Calculated properties

r2SCAN+rVV10 gives a surface Ru atom (bonded to 9 Ru, and to S of the adsorbate; 1.2 Å below the adsorbate-free surface's top heavy atom) beside intact adsorbed H2S on (2×2)-O_hcp/Ru(0001) at θ_O = 0.25 (θ = 0.99 nm⁻²) a shortest bond length Ru-Ru of 2.59 Å, a longest bond length Ru-Ru of 2.72 Å and a bond length Ru-S (to the adsorbate) of 2.39 Å.